First-principles data

Crystal; Symmetry; System; Theory; Remark; Surface energy [J m⁻²]
tetragonal Sr₂O(O₂); P4/mmm; (110) surface plane; r²SCAN+rVV10; perhaps lowered by a distortion; 0.77
La3CuSnS7; P63; (0001) surface; r2SCAN; may be polar; 0.75